Relaxed structures from a DFT study of Pb on Al's site in Al7BN8 (Cm)

They can include metastable forms and reference structures, such as a clean host or a free molecule. Learned potentials proposed many of the starting structures, and made any amorphous part.

A periodic cell (Al104B15N120Pb, atomic moments summing to 0.7 μB), relaxed in r2SCAN with forces of up to 0.16 eV/Å left:
240
Lattice="9.7746 -9.1373 5.2844 -9.7746 -9.1373 -5.2844 4.8652 -9.1373 -10.5552" pbc="T T T"
Al 0.049 -22.854 -13.139
Al 0.065 -19.798 -13.128
N -1.849 -19.682 -13.068
Al 0.128 -16.777 -13.071
Al -4.911 -16.741 -13.09
Al 0.059 -13.697 -13.134
N -1.733 -16.943 -12.702
N 0.81 -21.33 -12.288
N -4.238 -15.238 -12.271
N 0.82 -15.215 -12.274
B -2.411 -18.275 -12.16
N 0.68 -18.313 -12.245
Al -2.393 -15.219 -12.199
N 2.968 -21.318 -10.674
N 2.97 -15.228 -10.671
N -1.923 -12.182 -10.678
N 3.055 -24.333 -10.555
N -1.922 -18.32 -10.585
Al 4.867 -15.228 -10.551
Al -0.024 -12.187 -10.558
Al 0.111 -21.32 -10.532
Al -0.018 -18.29 -10.538
N 3.132 -18.275 -10.523
Al -4.903 -15.225 -10.548
N -1.767 -15.206 -10.477
Al 0.108 -15.225 -10.52
N 3.123 -12.182 -10.534
N 5.125 -25.925 -9.636
Al 2.456 -22.86 -9.639
N 5.487 -22.828 -9.642
N 0.608 -19.782 -9.623
Al 2.486 -19.766 -9.64
N 5.485 -19.824 -9.632
N 0.598 -16.78 -9.636
Al 2.481 -16.785 -9.644
N -4.283 -16.724 -9.631
Al -2.4 -16.72 -9.618
N 5.485 -16.725 -9.634
N -4.288 -13.725 -9.633
Al -2.409 -13.72 -9.618
N 0.604 -13.676 -9.632
Al 2.483 -13.671 -9.645
N 5.484 -13.732 -9.633
N 0.584 -10.691 -9.635
Al 2.459 -10.703 -9.644
N 5.487 -10.627 -9.638
Al 4.949 -22.864 -7.859
Al 4.948 -19.788 -7.854
Al 9.824 -19.812 -7.856
Al 4.948 -16.763 -7.857
Al 0.066 -16.74 -7.855
Al 9.819 -16.741 -7.861
Al -4.824 -13.691 -7.855
Al 0.065 -13.711 -7.855
Al 4.949 -13.691 -7.855
Al -4.82 -10.671 -7.867
Al 4.957 -10.658 -7.853
Al 0.056 -10.649 -7.858
N 3.028 -22.972 -7.8
N 7.915 -22.728 -7.798
N 7.909 -19.925 -7.796
Al 0.067 -19.812 -7.849
N 3.032 -19.674 -7.798
N 3.03 -16.878 -7.803
N -1.851 -16.623 -7.783
N 7.907 -16.629 -7.799
N -1.852 -13.822 -7.784
N 7.909 -13.832 -7.797
N 3.031 -13.576 -7.805
N -6.738 -10.8 -7.828
N 3.032 -10.773 -7.808
N -1.855 -10.534 -7.804
N 2.973 -7.481 -7.762
N 0.655 -21.321 -6.987
Al 2.494 -21.323 -6.983
N 5.697 -21.327 -7.016
B 7.326 -21.32 -6.992
N 10.416 -21.32 -6.988
N 0.816 -18.274 -7.014
B 2.447 -18.275 -6.999
N 5.536 -18.276 -6.996
Al 7.376 -18.275 -6.977
N 10.563 -18.275 -7.023
N -4.069 -15.224 -7.014
B -2.438 -15.225 -6.99
N 0.653 -15.226 -6.997
Al 2.494 -15.228 -6.991
N 5.699 -15.229 -7.018
B 7.329 -15.23 -6.996
N 10.401 -15.231 -7
B -7.322 -12.19 -7.007
N -4.234 -12.177 -6.995
Al -2.393 -12.175 -6.978
N 0.817 -12.177 -7.018
B 2.448 -12.173 -7.008
N 5.537 -12.176 -6.997
Al 7.378 -12.186 -6.972
N -4.053 -9.133 -7.035
B -2.43 -9.133 -7.013
N 0.638 -9.143 -6.985
Al 2.472 -9.144 -6.969
N 5.703 -9.125 -6.992
N 2.975 -18.273 -5.405
N 12.684 -18.303 -5.418
N -1.911 -15.225 -5.395
N 7.864 -15.235 -5.4
N -6.79 -12.203 -5.406
N 2.974 -12.168 -5.422
N -1.919 -9.132 -5.398
N 2.97 -6.087 -5.392
N 3.13 -21.324 -5.26
Al 5.006 -21.319 -5.257
Al 0.125 -18.27 -5.256
Al 4.876 -18.274 -5.281
N 8.019 -18.272 -5.255
Al 9.899 -18.273 -5.254
Al 14.564 -18.318 -5.301
Al -0.012 -15.228 -5.282
N 3.133 -15.226 -5.27
Al 5.011 -15.227 -5.262
Al 9.766 -15.233 -5.274
Al -4.89 -12.182 -5.278
N -1.75 -12.178 -5.257
Al 0.123 -12.176 -5.263
Al 4.874 -12.182 -5.283
N -6.566 -9.276 -5.347
Al -4.703 -9.156 -5.272
Al -0.018 -9.132 -5.271
N 3.129 -9.134 -5.251
N 8.011 -12.19 -5.245
Al 5.007 -9.14 -5.237
Al 0.116 -6.091 -5.249
N 0.611 -19.821 -4.362
Al 2.492 -19.832 -4.379
N 5.493 -19.771 -4.36
Al 7.374 -19.759 -4.367
Al -2.391 -16.783 -4.366
N 5.498 -16.778 -4.368
Al 7.378 -16.784 -4.367
N 0.612 -16.721 -4.36
Al 2.494 -16.714 -4.377
N 10.389 -16.728 -4.353
Al 12.288 -16.719 -4.363
N -4.273 -13.678 -4.36
Al -2.393 -13.668 -4.37
N 0.605 -13.727 -4.372
Al 2.485 -13.72 -4.415
N 5.502 -13.678 -4.371
Al 7.38 -13.685 -4.366
Al -7.272 -10.666 -4.365
Al -2.378 -10.695 -4.358
N 0.61 -10.631 -4.359
Al 2.492 -10.625 -4.366
Al -2.395 -7.579 -4.36
N 0.607 -7.637 -4.354
Al 2.488 -7.643 -4.363
N 0.606 -4.542 -4.353
Al 2.489 -4.534 -4.363
N 10.358 -13.729 -4.345
N -4.252 -10.696 -4.349
N 5.482 -10.695 -4.345
Al 7.363 -10.727 -4.321
N -4.3 -7.579 -4.349
Pb -7.282 -7.535 -4.286
Al 0.075 -16.754 -2.58
Al 9.853 -16.764 -2.576
Al 4.962 -16.738 -2.592
N 3.037 -13.777 -2.604
Al 0.071 -13.684 -2.592
Al 4.958 -13.708 -2.599
Al 9.832 -13.689 -2.567
Al 0.082 -10.67 -2.578
Al 4.95 -10.645 -2.569
Al 0.07 -7.601 -2.577
Al 4.954 -7.622 -2.57
Al 0.074 -4.579 -2.574
N -1.847 -16.876 -2.522
N 7.936 -16.879 -2.524
N 3.045 -16.622 -2.541
N -1.845 -13.577 -2.529
N 7.923 -13.575 -2.516
N -1.83 -10.793 -2.519
N 7.923 -10.794 -2.494
N 3.036 -10.518 -2.522
N 3.037 -7.734 -2.52
N -1.85 -7.49 -2.516
N -1.841 -4.692 -2.514
N 3.035 -4.446 -2.52
N 5.573 -15.224 -1.753
B 2.481 -15.138 -1.785
N 0.658 -18.272 -1.715
Al 2.5 -18.287 -1.745
Al -2.405 -15.223 -1.726
N 0.82 -15.212 -1.741
Al 7.404 -15.23 -1.712
N 10.573 -15.22 -1.72
B 12.199 -15.228 -1.7
B -2.426 -12.188 -1.717
N 0.665 -12.183 -1.715
Al 2.505 -12.166 -1.714
N 5.706 -12.184 -1.732
B 7.338 -12.184 -1.707
Al -2.356 -9.154 -1.694
N 0.823 -9.133 -1.735
B 2.454 -9.128 -1.719
N 5.543 -9.135 -1.709
Al 7.384 -9.137 -1.691
B -2.421 -6.082 -1.707
N 0.659 -6.092 -1.713
Al 2.499 -6.091 -1.7
Al -2.383 -3.043 -1.703
N 0.822 -3.042 -1.736
N 3.097 -14.96 -0.357
N 7.867 -12.183 -0.112
N 2.982 -9.123 -0.12
Al 0.043 -15.196 -0.008
Al 4.944 -15.185 -0.036
N 8.011 -15.229 0.029
Al 0 -12.181 0
Al 5.017 -12.173 0.025
Al 9.765 -12.183 0.01
N 3.143 -12.134 0.016
Al 0.139 -9.136 0.025
Al 4.881 -9.133 0.006
N 8.024 -9.137 0.032
N 3.14 -6.092 0.024
Al 5.016 -6.089 0.027
Al 0.135 -3.048 0.024
N 5.518 -13.714 0.933
Al 7.394 -13.732 0.925
Al 2.506 -13.627 0.891
Al 2.498 -10.668 0.915
N 5.504 -10.629 0.923
Al 7.383 -10.627 0.917
Al 2.499 -7.578 0.914
N 5.503 -7.637 0.92
Al 2.499 -4.608 0.915
Al 9.846 -10.649 2.697
N 7.928 -10.537 2.757
B 7.323 -9.144 3.554

A periodic cell (Al41B6N48Pb, charge +1), relaxed in HSE06:
96
Lattice="9.7657 0 0.0055 4.8829 -9.1373 0.0027 -0.0177 0 -10.5579" pbc="T T T"
N 12.836 -6.088 -10.543
N 8.021 -3.017 -10.539
Al 9.896 -3.039 -10.538
N 5.267 -7.635 -9.632
Pb 7.388 -7.633 -9.616
N 10.331 -7.59 -9.63
Al 12.243 -7.583 -9.639
Al 2.48 -4.602 -9.637
N 5.491 -4.558 -9.639
N 10.373 -4.578 -9.623
Al 7.368 -4.477 -9.641
Al 2.492 -1.56 -9.648
N 5.5 -1.572 -9.623
Al 7.37 -1.559 -9.628
N 10.381 -1.483 -9.638
Al 4.954 -4.586 -7.855
Al 4.954 -1.523 -7.85
Al 9.846 -1.532 -7.852
Al 4.874 -7.604 -7.805
Al 9.918 -7.626 -7.806
N 12.748 -7.488 -7.778
N 3.037 -4.707 -7.798
Al 9.837 -4.552 -7.848
N 7.919 -4.45 -7.799
N 7.927 -1.659 -7.793
N 3.033 -1.391 -7.798
N 7.989 -7.762 -7.585
N 5.713 -9.127 -7.011
N 5.543 -6.103 -6.995
N 10.596 -6.073 -6.996
B 12.21 -6.083 -6.977
Al 2.501 -3.055 -6.983
N 5.714 -3.055 -7.016
B 7.335 -3.04 -6.988
N 10.429 -3.042 -6.994
N 5.552 -0.026 -6.978
Al 7.382 -0.025 -6.964
Al 7.378 -6.056 -6.919
B 2.459 -0.025 -6.93
N 12.744 -6.096 -5.401
N 7.861 -3.046 -5.413
N 2.974 -0.024 -5.377
Al 4.877 -6.093 -5.27
N 3.143 -3.057 -5.268
Al 5.018 -3.05 -5.261
Al 9.761 -3.047 -5.281
Al 4.879 -0.014 -5.267
N 8.028 -0.003 -5.251
N 8.023 -6.081 -5.219
Al 9.899 -6.087 -5.24
Al 0.136 -0.004 -5.25
Al 12.262 -7.653 -4.366
N 5.501 -7.59 -4.354
Al 7.38 -7.583 -4.356
N 10.378 -7.645 -4.361
N 5.497 -4.597 -4.359
Al 7.374 -4.585 -4.364
Al 2.5 -4.539 -4.374
N 10.386 -4.536 -4.358
Al 2.492 -1.585 -4.371
N 10.379 -1.555 -4.355
N 5.504 -1.508 -4.359
Al 7.384 -1.492 -4.367
Al 4.964 -7.627 -2.58
Al 9.842 -7.607 -2.585
Al 4.961 -4.552 -2.585
Al 9.845 -4.574 -2.588
Al 4.962 -1.548 -2.589
Al 9.846 -1.518 -2.581
N 12.812 -7.752 -2.519
N 7.921 -7.485 -2.508
N 7.921 -4.684 -2.533
N 3.045 -4.442 -2.526
N 3.042 -1.685 -2.54
N 7.93 -1.389 -2.521
B 7.347 -6.048 -1.767
Al 2.505 -0.04 -1.765
N 5.725 -0.005 -1.766
N 5.714 -6.088 -1.731
N 10.438 -6.092 -1.741
Al 12.269 -6.095 -1.727
B 2.463 -3.067 -1.735
N 10.602 -3.05 -1.735
N 5.553 -3.048 -1.712
Al 7.391 -3.033 -1.704
N 0.668 -0.002 -1.709
B 7.337 -0.005 -1.749
N 7.934 -5.934 -0.234
N 2.992 -3.079 -0.131
N 3.227 -0.165 -0.076
N 7.819 -0.006 -0.128
Al 4.943 -6.055 -0.006
Al 9.837 -6.056 -0.021
Al 4.888 -3.054 -0.002
Al 5.11 -0.036 -0.002
Al 9.7 -0.038 -0.023

A periodic cell (Al41B6N48Pb, net moment 1 μB), relaxed in HSE06 with forces of up to 0.22 eV/Å left:
96
Lattice="9.7657 0 0.0055 4.8829 -9.1373 0.0027 -0.0177 0 -10.5579" pbc="T T T"
Al 5.069 -0.021 -10.55
N 8.014 -3.004 -10.541
Al 9.887 -3.04 -10.535
Al 7.381 -4.5 -9.667
N 5.149 -7.656 -9.641
N 10.35 -7.585 -9.627
Al 12.28 -7.582 -9.641
Pb 7.363 -7.537 -9.554
Al 2.474 -4.595 -9.635
N 5.494 -4.565 -9.648
N 10.371 -4.577 -9.625
N 5.492 -1.571 -9.627
Al 7.36 -1.554 -9.634
Al 2.499 -1.529 -9.642
N 10.384 -1.487 -9.641
Al 4.967 -4.599 -7.863
Al 9.836 -4.561 -7.852
Al 4.957 -1.532 -7.852
Al 9.86 -1.531 -7.856
Al 4.872 -7.615 -7.812
Al 9.919 -7.648 -7.797
N 12.742 -7.486 -7.756
N 3.047 -4.713 -7.798
N 7.921 -4.449 -7.8
N 7.939 -1.657 -7.803
N 3.045 -1.412 -7.786
N 8.046 -7.825 -7.444
N 5.719 -9.132 -6.999
N 5.549 -6.115 -6.998
N 10.596 -6.078 -6.994
B 12.207 -6.098 -6.978
Al 2.503 -3.063 -6.986
N 5.715 -3.065 -7.019
B 7.34 -3.046 -7
N 10.43 -3.048 -6.995
N 5.569 -0.051 -6.969
Al 7.39 -0.031 -6.963
Al 7.394 -6.096 -6.936
B 2.49 -0.015 -6.889
N 12.749 -6.099 -5.397
N 7.86 -3.039 -5.429
Al 4.882 -6.099 -5.277
N 3.137 -3.064 -5.265
Al 5.011 -3.051 -5.265
Al 9.76 -3.054 -5.285
N 2.97 -0.059 -5.319
Al 4.873 -0.021 -5.267
N 8.015 -6.073 -5.215
Al 9.889 -6.094 -5.245
Al 0.142 -0.01 -5.245
N 8.033 -0.006 -5.247
N 10.383 -7.651 -4.37
Al 12.266 -7.655 -4.365
N 5.505 -7.592 -4.357
Al 7.386 -7.586 -4.354
N 5.488 -4.596 -4.368
Al 7.365 -4.574 -4.391
Al 2.501 -4.547 -4.372
N 10.389 -4.542 -4.366
N 10.371 -1.567 -4.351
N 5.505 -1.515 -4.355
Al 7.383 -1.494 -4.368
Al 2.485 -1.605 -4.343
Al 4.972 -7.623 -2.581
Al 9.842 -7.605 -2.594
Al 4.962 -4.55 -2.588
N 7.919 -4.641 -2.588
Al 9.839 -4.572 -2.596
Al 4.957 -1.547 -2.584
Al 9.843 -1.517 -2.577
N 12.819 -7.749 -2.52
N 7.929 -7.48 -2.523
N 3.048 -4.436 -2.528
N 3.039 -1.686 -2.521
N 7.926 -1.384 -2.525
N 10.444 -6.09 -1.761
B 7.367 -6.007 -1.781
N 5.713 -0.003 -1.766
N 5.711 -6.08 -1.734
Al 12.267 -6.09 -1.737
B 2.461 -3.058 -1.727
N 10.596 -3.051 -1.732
N 5.551 -3.046 -1.71
Al 7.391 -3.027 -1.709
N 0.667 -0.002 -1.713
Al 2.507 -0.02 -1.744
B 7.327 -0.009 -1.741
N 7.975 -5.846 -0.351
N 2.988 -3.069 -0.125
N 3.213 -0.126 -0.057
N 7.805 -0.017 -0.149
Al 4.928 -6.067 -0.006
Al 9.833 -6.056 -0.035
N 12.835 -6.068 0.002
Al 4.885 -3.056 0.001
Al 9.691 -0.046 -0.027

A periodic cell (Al41B6N48Pb, charge -1), relaxed in HSE06:
96
Lattice="9.7657 0 0.0055 4.8829 -9.1373 0.0027 -0.0177 0 -10.5579" pbc="T T T"
Al 4.861 -6.087 -10.545
N 8.013 -3.013 -10.542
Al 9.885 -3.043 -10.534
Al 5.106 -0.009 -10.546
N 5.494 -4.581 -9.651
Al 7.391 -4.529 -9.69
Al 2.514 -1.512 -9.659
N 10.389 -1.479 -9.651
N 4.713 -7.686 -9.62
Pb 7.256 -7.576 -9.577
N 10.412 -7.585 -9.622
Al 12.429 -7.58 -9.643
Al 2.457 -4.573 -9.633
N 10.363 -4.569 -9.614
N 5.488 -1.587 -9.621
Al 7.345 -1.573 -9.64
Al 4.964 -4.601 -7.867
Al 4.951 -1.535 -7.855
Al 9.868 -1.509 -7.864
Al 4.826 -7.604 -7.801
Al 9.939 -7.648 -7.808
N 3.046 -4.696 -7.801
Al 9.829 -4.554 -7.848
N 7.913 -4.459 -7.806
N 7.943 -1.644 -7.812
N 3.044 -1.406 -7.793
N 12.692 -7.458 -7.668
N 8.102 -7.805 -7.432
N 5.723 -9.107 -7.005
N 5.546 -6.114 -6.993
N 10.584 -6.062 -6.982
Al 2.503 -3.052 -6.995
N 5.716 -3.069 -7.02
B 7.338 -3.061 -7.005
N 10.427 -3.034 -7
N 5.571 -0.066 -6.967
B 7.402 -9.103 -6.892
Al 7.399 -6.119 -6.938
B 12.187 -6.115 -6.95
Al 7.383 -0.028 -6.949
N 12.743 -6.088 -5.369
N 7.856 -3.042 -5.437
Al 4.875 -6.096 -5.271
N 3.131 -3.058 -5.27
Al 5.004 -3.052 -5.269
Al 9.756 -3.049 -5.291
Al 0.145 -0.002 -5.25
N 2.965 -0.05 -5.311
Al 4.864 -0.015 -5.275
N 8.002 -6.066 -5.206
Al 9.874 -6.092 -5.245
N 8.034 -0.011 -5.236
Al 12.263 -7.653 -4.359
N 10.378 -7.649 -4.374
N 5.481 -4.593 -4.359
Al 7.357 -4.571 -4.387
Al 2.491 -4.537 -4.371
N 10.378 -4.535 -4.366
Al 2.48 -1.598 -4.35
N 10.367 -1.563 -4.355
N 5.495 -1.516 -4.358
Al 7.374 -1.5 -4.374
N 5.5 -7.588 -4.347
Al 7.381 -7.581 -4.345
Al 4.97 -7.621 -2.565
Al 9.832 -7.611 -2.596
Al 4.96 -4.559 -2.573
N 7.909 -4.635 -2.59
Al 9.823 -4.573 -2.592
Al 4.939 -1.549 -2.584
Al 9.839 -1.519 -2.58
N 12.819 -7.745 -2.525
N 7.924 -7.486 -2.523
N 3.045 -4.424 -2.539
N 3.023 -1.69 -2.534
N 7.922 -1.405 -2.545
N 10.441 -6.095 -1.784
Al 12.257 -6.082 -1.755
N 5.703 -0.01 -1.789
N 5.714 -6.086 -1.704
B 7.397 -6.005 -1.738
B 2.46 -3.056 -1.729
N 10.591 -3.053 -1.734
N 5.545 -3.046 -1.71
Al 7.387 -3.032 -1.708
N 0.666 -0.006 -1.704
Al 2.517 -0.022 -1.728
B 7.305 -0.042 -1.743
N 8.038 -5.843 -0.345
N 7.745 -0.082 -0.208
N 2.984 -3.061 -0.132
N 3.269 -0.148 -0.076
Al 9.864 -6.075 -0.032
N 12.783 -6.005 -0.032
Al 4.878 -3.063 0.003
Al 9.628 -0.067 -0.039

A periodic cell (Al41B6N48Pb, charge -2, net moment 1 μB), relaxed in HSE06:
96
Lattice="9.7657 0 0.0055 4.8829 -9.1373 0.0027 -0.0177 0 -10.5579" pbc="T T T"
Al 4.876 -6.096 -10.55
Al 4.873 -3.073 -10.553
Al 5.132 -0.022 -10.55
Al 9.884 -3.051 -10.535
N 8.014 -3.043 -10.537
N 5.507 -4.591 -9.655
Al 7.426 -4.597 -9.662
Al 2.525 -1.496 -9.663
N 10.396 -1.489 -9.655
N 4.688 -7.684 -9.612
N 10.448 -7.605 -9.631
Al 12.441 -7.586 -9.642
Pb 7.281 -7.523 -9.557
Al 2.458 -4.578 -9.635
N 10.364 -4.574 -9.62
N 5.505 -1.6 -9.619
Al 7.361 -1.588 -9.641
Al 4.978 -4.603 -7.872
Al 9.796 -4.573 -7.859
Al 4.951 -1.534 -7.856
Al 9.866 -1.52 -7.867
Al 4.838 -7.613 -7.8
Al 9.895 -7.642 -7.831
N 3.053 -4.705 -7.803
N 7.893 -4.345 -7.755
N 7.948 -1.612 -7.816
N 3.045 -1.436 -7.793
N 12.704 -7.453 -7.657
N 8.081 -7.895 -7.402
N 5.715 -9.132 -6.996
N 5.561 -6.119 -7.004
Al 7.434 -6.126 -7.034
N 10.588 -6.07 -6.986
B 12.191 -6.123 -6.954
Al 2.5 -3.071 -6.999
N 5.704 -3.058 -7.015
B 7.343 -3.043 -7
N 10.424 -3.05 -7.004
N 5.569 -0.059 -6.974
Al 7.38 -0.014 -6.953
B 2.516 -0.009 -6.88
N 12.751 -6.092 -5.368
N 7.855 -3.021 -5.426
Al 4.887 -6.101 -5.287
N 8 -6.072 -5.256
Al 9.87 -6.098 -5.257
N 3.124 -3.067 -5.267
Al 4.996 -3.05 -5.272
Al 9.753 -3.056 -5.295
N 2.963 -0.08 -5.289
Al 0.138 -0.015 -5.25
Al 4.86 -0.018 -5.283
N 8.027 -0.013 -5.232
N 10.379 -7.652 -4.38
Al 12.264 -7.654 -4.361
N 5.501 -7.596 -4.361
Al 7.383 -7.587 -4.381
N 5.481 -4.595 -4.373
Al 7.358 -4.573 -4.428
Al 2.491 -4.548 -4.371
N 10.379 -4.545 -4.369
N 5.49 -1.518 -4.355
Al 7.37 -1.501 -4.367
Al 2.475 -1.613 -4.336
N 10.363 -1.574 -4.35
Al 4.975 -7.626 -2.577
Al 9.834 -7.616 -2.601
N 7.926 -7.495 -2.562
Al 4.962 -4.565 -2.586
N 7.908 -4.627 -2.639
Al 9.819 -4.586 -2.594
Al 4.938 -1.552 -2.578
Al 9.84 -1.527 -2.575
N 12.826 -7.748 -2.531
N 3.046 -4.43 -2.543
N 3.022 -1.7 -2.526
N 7.925 -1.413 -2.542
N 10.444 -6.104 -1.779
Al 12.258 -6.088 -1.752
B 7.4 -6.007 -1.789
N 5.718 -0.016 -1.797
N 5.707 -6.091 -1.73
B 2.465 -3.059 -1.724
N 5.549 -3.054 -1.715
Al 7.392 -3.052 -1.707
N 10.591 -3.063 -1.735
B 7.318 -0.056 -1.744
N 0.673 -0.01 -1.711
Al 2.527 -0.013 -1.721
N 8.033 -5.845 -0.437
N 7.766 -0.098 -0.217
N 2.991 -3.063 -0.133
N 3.309 -0.152 -0.087
Al 9.833 -6.093 -0.016
N 12.794 -6.004 -0.036
Al 9.655 -0.059 -0.031

A periodic cell (Al41B6N48Pb, charge -3), relaxed in HSE06 with forces of up to 0.11 eV/Å left:
96
Lattice="9.7657 0 0.0055 4.8829 -9.1373 0.0027 -0.0177 0 -10.5579" pbc="T T T"
Al 4.801 -3.05 -10.535
N 8.036 -3.026 -10.549
Al 5.086 -0.008 -10.543
N 4.771 -7.634 -9.675
N 10.423 -7.575 -9.653
Al 12.43 -7.528 -9.679
N 5.509 -4.57 -9.655
Al 7.4 -4.539 -9.682
Al 7.352 -1.585 -9.654
N 10.404 -1.476 -9.66
N 10.381 -4.554 -9.628
Al 2.521 -4.394 -9.566
Al 2.584 -1.678 -9.566
N 5.508 -1.567 -9.64
Pb 7.289 -7.665 -9.471
Al 4.913 -4.587 -7.879
Al 9.87 -4.537 -7.858
Al 4.974 -1.538 -7.862
Al 9.813 -1.526 -7.893
Al 4.737 -7.56 -7.84
Al 10.122 -7.63 -7.8
N 7.941 -4.47 -7.805
N 7.898 -1.74 -7.83
N 12.62 -7.467 -7.729
N 3.032 -4.872 -7.701
N 3.12 -1.113 -7.612
N 8.289 -7.707 -7.338
Al 2.586 -3.002 -7.217
N 5.199 -9.098 -7.039
N 5.564 -6.115 -7.012
B 12.204 -6.103 -6.966
N 10.6 -6.033 -6.958
N 5.729 -3.086 -7.02
B 7.341 -3.062 -7.041
N 10.469 -3.01 -7.033
N 5.677 -0.082 -6.951
Al 7.422 -6.094 -6.924
Al 7.527 -0.059 -6.949
B 7.94 -9.02 -6.79
N 3.133 -3.042 -5.369
N 7.887 -3.033 -5.431
Al 4.948 -9.121 -5.261
N 7.964 -9.12 -5.264
Al 4.897 -6.101 -5.286
Al 9.865 -6.082 -5.254
N 12.772 -6.124 -5.348
Al 4.993 -3.053 -5.294
Al 9.797 -3.025 -5.331
N 7.995 -6.044 -5.174
Al 5.007 -0.005 -5.242
N 7.962 -0.003 -5.152
Al 2.505 -4.529 -4.462
N 5.496 -4.584 -4.375
Al 7.367 -4.543 -4.378
N 10.387 -4.522 -4.395
Al 2.504 -1.577 -4.439
Al 7.38 -1.521 -4.351
N 10.388 -1.529 -4.389
N 5.515 -7.594 -4.344
Al 7.396 -7.561 -4.317
N 10.389 -7.611 -4.338
Al 12.264 -7.626 -4.313
N 5.514 -1.544 -4.343
Al 4.976 -7.613 -2.561
Al 9.833 -7.595 -2.57
N 7.919 -4.632 -2.581
Al 9.83 -4.558 -2.624
Al 4.957 -4.541 -2.596
N 3.048 -4.431 -2.641
N 3.029 -1.655 -2.626
Al 4.935 -1.55 -2.581
Al 9.852 -1.505 -2.61
N 12.825 -7.723 -2.483
N 7.926 -7.485 -2.492
N 7.934 -1.401 -2.529
N 10.44 -6.067 -1.779
B 2.476 -3.048 -1.828
N 10.575 -3.04 -1.798
N 5.709 -0.003 -1.784
N 5.714 -6.07 -1.726
B 7.392 -6.026 -1.719
Al 12.263 -6.022 -1.742
N 5.55 -3.042 -1.704
Al 7.392 -3.033 -1.698
Al 2.523 -0.054 -1.707
N 0.673 -0.002 -1.714
B 7.322 -0.026 -1.725
N 2.961 -3.056 -0.384
N 8.005 -5.894 -0.313
N 7.772 -0.07 -0.197
Al 9.863 -6.053 -0.023
Al 4.877 -6.04 -0.01
N 12.786 -5.916 -0.015
Al 9.946 -3.03 -0.002
N 3.257 -0.213 -0.048
Al 9.66 -0.056 -0.032

A periodic cell (Al41B6N48Pb, charge -5), relaxed in HSE06 with forces of up to 0.14 eV/Å left:
96
Lattice="9.7657 0 0.0055 4.8829 -9.1373 0.0027 -0.0177 0 -10.5579" pbc="T T T"
Al 4.884 -3.079 -10.55
N 8.006 -3.069 -10.506
Al 9.875 -3.03 -10.528
Al 5.134 -0.029 -10.543
N 10.474 -7.607 -9.655
Al 12.453 -7.576 -9.696
Al 2.482 -4.561 -9.699
N 5.536 -4.596 -9.656
N 4.657 -7.665 -9.625
Pb 7.281 -7.451 -9.553
Al 7.481 -4.657 -9.607
N 10.39 -4.547 -9.638
N 5.502 -1.606 -9.595
Al 7.36 -1.61 -9.604
Al 2.524 -1.456 -9.632
N 10.391 -1.471 -9.637
Al 9.84 -7.597 -7.868
N 3.077 -4.67 -7.882
Al 5.001 -4.591 -7.874
Al 9.75 -4.598 -7.889
Al 4.845 -7.599 -7.813
N 7.94 -1.565 -7.777
Al 4.941 -1.512 -7.834
Al 9.856 -1.519 -7.848
N 3.035 -1.444 -7.76
N 12.702 -7.453 -7.723
N 7.871 -4.223 -7.699
N 8.047 -7.953 -7.401
Al 7.477 -6.103 -7.112
N 5.58 -6.111 -7.002
N 10.59 -6.062 -7.018
B 12.206 -6.125 -7.02
Al 2.502 -3.108 -6.985
N 10.423 -3.063 -7.01
N 5.688 -3.022 -6.993
B 7.352 -2.977 -6.965
N 0.811 -0.003 -6.985
N 5.559 -0.02 -6.979
Al 12.256 -9.087 -6.928
B 2.523 -0.042 -6.863
N 12.744 -6.066 -5.581
N 7.872 -2.971 -5.396
Al 9.768 -9.128 -5.268
Al 4.855 -6.089 -5.263
N 8.026 -6.062 -5.293
Al 9.909 -6.085 -5.269
Al 9.777 -3.058 -5.286
Al 4.983 -3.037 -5.257
N 2.981 -0.094 -5.276
N 12.898 -9.082 -5.194
N 3.115 -3.103 -5.238
Al 0.122 -0.003 -5.24
N 5.526 -7.601 -4.37
Al 7.401 -7.577 -4.399
N 10.412 -7.629 -4.377
N 5.509 -4.57 -4.386
Al 7.377 -4.56 -4.447
N 10.411 -4.542 -4.367
Al 12.342 -7.49 -4.263
Al 2.566 -4.676 -4.284
Al 2.482 -1.627 -4.316
N 10.367 -1.562 -4.343
N 5.491 -1.502 -4.344
Al 7.376 -1.456 -4.337
N 7.942 -4.632 -2.665
Al 4.886 -7.565 -2.598
Al 9.886 -7.612 -2.594
N 7.965 -7.477 -2.584
Al 4.872 -4.616 -2.61
Al 9.866 -4.573 -2.589
Al 4.929 -1.564 -2.561
Al 9.829 -1.495 -2.564
N 3.019 -1.601 -2.509
N 7.924 -1.485 -2.523
N 12.776 -7.982 -2.411
N 2.997 -4.191 -2.441
Al 12.349 -6.073 -1.939
N 10.494 -6.093 -1.785
B 7.433 -6 -1.821
N 5.702 -0.052 -1.775
N 5.552 -9.105 -1.713
Al 7.407 -9.08 -1.7
N 5.756 -6.085 -1.732
N 5.543 -3.086 -1.721
Al 7.389 -3.104 -1.694
B 2.473 -2.966 -1.699
N 10.568 -3.005 -1.715
B 7.331 -0.103 -1.715
N 8.072 -5.839 -0.491
N 7.77 -0.154 -0.168
N 12.812 -5.984 -0.129
N 3.002 -2.993 -0.092
N 3.316 -0.123 -0.064
Al 4.914 -6.093 -0.015
Al 9.856 -6.081 -0.022
Al 9.657 -0.039 -0.032
